DFT results

| Crystal | Symmetry | Theory | Result |
|---|---|---|---|
| Ag5ScF8 | I-4 | r2SCAN meta-GGA | stiffness coefficient c11 92.3 GPa; stiffness coefficient c12 72.3 GPa; stiffness coefficient c13 74.8 GPa; stiffness coefficient c33 118 GPa; stiffness coefficient c44 4.3 GPa; stiffness coefficient c66 8.1 GPa |
| PrRu4As12 | Im-3 | r2SCAN meta-GGA | stiffness coefficient c11 258 GPa; stiffness coefficient c12 76.4 GPa; stiffness coefficient c44 75.1 GPa |
| TiTaC2 | R-3m | r2SCAN meta-GGA | stiffness coefficient c11 595 GPa; stiffness coefficient c12 145 GPa; stiffness coefficient c13 159 GPa; stiffness coefficient c33 564 GPa; stiffness coefficient c44 232 GPa; stiffness coefficient c14 20.1 GPa |
| Ba6PdP | C2/m | r2SCAN+rVV10 | stiffness coefficient c46 -1.4 GPa |
| alumina | Pbcn | r2SCAN meta-GGA | stiffness coefficient c44 138 GPa; stiffness coefficient c55 161 GPa; stiffness coefficient c66 185 GPa |
| Sc5SbSe5 | C2/m | r2SCAN meta-GGA | stiffness coefficient c44 34.0 GPa; stiffness coefficient c55 55.7 GPa; stiffness coefficient c66 34.7 GPa; stiffness coefficient c15 -11.7 GPa; stiffness coefficient c25 1.1 GPa; stiffness coefficient c35 17.2 GPa |
| CaIrZnSn | Cmc21 | r2SCAN meta-GGA | stiffness coefficient c44 35.9 GPa; stiffness coefficient c55 60.5 GPa; stiffness coefficient c66 24.6 GPa |
| Sc5Ni9Si7 | P-6 | r2SCAN meta-GGA | stiffness coefficient c11 245 GPa; stiffness coefficient c12 103 GPa; stiffness coefficient c13 112 GPa; stiffness coefficient c33 246 GPa; stiffness coefficient c44 108 GPa |
| Ta4Mo3Rh | Pmmm | r2SCAN meta-GGA | stiffness coefficient c11 395 GPa; stiffness coefficient c12 171 GPa; stiffness coefficient c13 170 GPa; stiffness coefficient c22 365 GPa; stiffness coefficient c23 200 GPa; stiffness coefficient c33 365 GPa |
| Mn2WO5 | C2/c | r2SCAN+U | stiffness coefficient c46 -1.4 GPa |
| α-lithium aluminum hexahydride | - | r2SCAN meta-GGA | stiffness coefficient c11 77.2 GPa; stiffness coefficient c12 16.9 GPa; stiffness coefficient c13 19.8 GPa; stiffness coefficient c33 67.0 GPa; stiffness coefficient c44 27.6 GPa; stiffness coefficient c14 -4.4 GPa |
| C6H16Br4N2Pb | P21/c | r2SCAN+rVV10 | stiffness coefficient c46 -1.2 GPa |